Simulation summary

Q: What does r2SCAN on r2SCAN+rVV10 geometries give for a C atom (bonded to H and 2 C, and to 2 Mo of the surface) of intact adsorbed CoCp2 on pristine Mo(110) (coverage 0.89 per nm²) (remark: partly dissociated, with a bond stretched by over 18%)?
A: The Bader effective charge of carbon in the ground state is -0.36 e, the atoms-in-molecules (AIM) charge on C with the core vacancy present and its charge counted is -1.18 e and the number of electrons gained by the adsorbate on core-hole formation from Bader analysis, which overestimates the charge transfer is 0.83.

Task: estimate the RPBE//rev-vdW-DF2 result for CH2CH2I adsorbed on Ru(0001) precovered with 5.9 CH3 per nm² (1.02 nm² cell) (remark: the same calculation in rev-vdW-DF2 missed its lab check on clean surfaces; an adsorbed state may be short-lived).
Answer: formation energy relative to CH4(g), HI(g) and H2(g) 2.80 eV

Q: What does ωB97M-V/SMD//B3LYP-D4 give for the intermediate in the aqueous oxidation of the Si-Si bond of SiH2(OH)-SiH(SiH3)2 (a cluster model of silicon) by HO2⁻ (3 further explicit waters, etchant at 1 mol/L, multistep oxidation; at this point: adduct)?
A: The WBI of the Si–Si bond to the leaving group is 0.85, the IAO partial charge of the central Si is 0.97 e and the charge of the departing Si atom in the intrinsic atomic orbital basis is -0.07 e.

Task: estimate the ωB97M-V//ωB97X-D3(BJ) result for removal of one neutral bromine atom from gaseous MoBr3⁻ to leave MoBr2⁻ (remark: not checked against measurements).
Answer: dissociation energy (T = 0 K) 3.38 eV

Task: estimate the ωB97M-V//ωB97X-D3(BJ) result for the dissociation of RuFCl2⁻ into RuFCl and Cl⁻ in the gas phase (remark: not checked against measurements).
Answer: dissociation energy (T = 0 K) 2.34 eV

Q: What does r2SCAN+rVV10 give for polar orthorhombic (Pca21) HfO2 ((101) film at 0% biaxial strain, uniform polarization reversal with the polar and spacer layers swapping roles)?
A: The V‡ per cation site is 34.95 Å3 and the calculated electronic band gap (at the transition state) is 5.3 eV.

Task: estimate the ωB97M-V//ωB97X-D3(BJ) result for gaseous Mg(OEt)2 (name: diethoxomagnesium) (remark: not checked against measurements).
Answer: vertical ionization energy 9.39 eV, AIE 8.96 eV, electron affinity (adiabatic) 0.28 eV and vertical detachment energy (VDE) of the anion 1.10 eV

Task: estimate the rev-vdW-DF2 result for SiH2Cl* on Si-terminated tetragonal MoSi2(112) with Mo* preadsorbed at 19.4 nm⁻² (1.24 nm² cell) (remark: this method missed its lab check on clean surfaces; an adsorbed state may be short-lived).
Answer: formation energy relative to SiH4(g), HCl(g) and H2(g) -3.24 eV